Computed values

HSE06 predicts that Zr$_{Sn}$ in Sn$_{2}$TiO$_{4}$ (P4$_{2}$/mbc) (substituted fraction x = 1/8) has a calculated HOMO-LUMO energy gap ΔE$_{HL}$ of 1.149 eV, a net spin magnetisation per cell of 2 μ_B and a maximum site-projected spin moment of 0.379 μ_B.